First-principles data

r2SCAN gives tetragonal CuInGeS<sub>4</sub> (I-4, no. 82) a formation energy from the elements of -0.57 eV/atom.